Calculated properties

With ωB97M-V/SMD//B3LYP-D4 with no outer waters, we obtain for the aqueous [Y(C2H4O7P2)(H2O)4]⁻ ion (capped trigonal prismatic, singlet, ligand bound by 3 phosphoryl O, protonated at alcohol O; ligand, in any protonation state: 1-hydroxyethane-1,1-diphosphonate) a min. WBO(Y–O_phosphoryl) of 0.41, a maximum Wiberg bond index between Y and ligand phosphoryl O of 0.51, a lowest Wiberg index between yttrium and an aqua ligand of 0.30 and a greatest Y–O_w Wiberg index among the water ligands of 0.33.